| Compound | System | Functional | Remark | Result |
|---|---|---|---|---|
| metal-to-metal interface of bcc W(001) with an interfacial C dose of 8.3 × 10¹⁴ at/cm² | listed from the bottom up, close-packed rows parallel | PBEsol + Landauer transport | the same calculation in r2SCAN missed its lab check on sharp joins of pure metals; an idealized interface | specific resistance 1.32 fΩ m²; R̄ 55.9 %; Landauer G/A 0.4229 ×10¹⁵ S/m² |
| the Σ3 (441)/(225)[1-10] asymmetric tilt grain boundary in fcc Ir | - | PBEsol + Landauer transport | the same calculation in r2SCAN missed its lab check | specific resistance 0.277 fΩ m²; mean electron reflectivity seen from the (441) grain 35.6 %; mean electron reflectivity seen from the (225) grain 36.4 %; Landauer G/A 1.299 ×10¹⁵ S/m² |